r2SCAN+rVV10 gives RbIn2AcBr6 (space group R3) an in-plane (ab) hole effective mass of 2.3 m_e.
DFT (r2SCAN) gives SrMg2PtIn (space group I4mm) an atomic volume of 25 Å³ per atom.